DFT results

Q: What does r2SCAN give for lapieite (CuNiSbS$_{3}$)?
A: The e-ph coupling parameter for 0.1 doped holes per atom using the r²SCAN functional is 0.41, the r2SCAN logarithmically averaged phonon energy ħω_log at a doping of 0.1 holes per atom is 13.3 meV, the r2SCAN-based critical temperature for superconductivity in anisotropic theory under p-type doping of 0.1 holes per atom is 0.7 K and the superconducting critical temperature T$_{c}$ at a hole concentration of 0.1 per atom in r2SCAN is 0.6 K.

Task: estimate the an independent-particle absorption spectrum (r²SCAN, shifted to HSE06's gap) result for Gd$_{2}$Zr$_{2}$O$_{7}$ (gadolinium zirconate) (#227) (gap: HSE06, wavelength: 589, thickness: 500).
Answer: calculated blueshift of the optical absorption onset from the electronic band gap 0.67 eV, refractive index at 589 nm 2.08 and double refraction for 589 nm light 0.000

Q: What does HSE06, with r²SCAN's spin-orbit correction give for ZrSnTe$_{4}$ (#36)?
A: The calculated photodiode band gap is 0.52 eV.

Q: What does r2SCAN give for ordered Mg$_{0.25}$Hg$_{0.25}$Zn$_{0.5}$Se (#121)?
A: The maximum directional lattice thermal conductivity at 300 K from the Boltzmann transport equation with r2SCAN is 2.85 W m-1 K-1.

Task: estimate the HSE06 result for LuInO3 (P63cm).
Answer: volume per atom 13.6 Å^3/atom

Task: estimate the MPB, on r²SCAN with the gap of HSE06 result for cubic yttria (#206).
Answer: minimum wavelength for anomalous GVD in a waveguide 591 nm

Q: What does r2SCAN give for a (10$\bar{1}$0)-oriented surface of SrZnOSe (#186)?
A: The ionisation energy is 5.08 eV.

Task: estimate the r2SCAN result for CaAs$_{2}$O$_{6}$ (#193).
Answer: crystallographic density D$_{x}$ 4.57 g/cm3, formation energy with respect to competing phases 6 meV per atom and cohesive energy (E$_{coh}$) 4.69 eV atom⁻¹

Q: What does HSEsol give for chalcopyrite copper aluminum sulfide?
A: The calculated E$_{g}$ is 3.07 eV.
When CuAlS2 (I-42d) is measured, the band gap is 3.6 eV (chalcopyrite).

Q: What does r2SCAN give for the (010) surface of Ca3MgTe4 (Cmmm)?
A: The γ$_{surf}$ is 0.33 J/m².

Task: estimate the r2SCAN result for Sc$_{3}$NCl$_{3}$ (#148).
Answer: width of the transparency window above the lowest plasmon 0.00 eV, hyperbolic bandwidth 0.04 eV, C* 8, CIELAB L* 54, CIE a* 6 and b* (yellowness/blueness) -4.5

Task: estimate the r²SCAN+rVV10 result for Na$_{3}$Sn$_{4}$S$_{8}$ (#12).
Answer: formation enthalpy -0.77 eV atom⁻¹

Q: What does r²SCAN0 give for weberite-type Dy$_{3}$TaO$_{7}$ (#20) (remark: 4f levels left out)?
A: The calculated E$_{g}$ is 6.29 eV.

Task: estimate the r²SCAN+rVV10 result for SrNiPdBi$_{2}$ (#129).
Answer: volume per atom 23.5 Å^3/atom

Task: estimate the r2SCAN result for a (001)-oriented surface of LuZnAsO (#129).
Answer: γ$_{surf}$ 0.74 J/m²

Q: What does Eliashberg theory (on r²SCAN's linear response, with PBEsol's spin-orbit correction) give for pyrite-type gold diantimonide?
A: The twice the first moment of the Eliashberg function α²F(ω) is 48.4 meV² and the logarithmic moment ω$_{log}$ of the Eliashberg spectral function at the r2SCAN level, after any spin-orbit correction is 8.5 meV.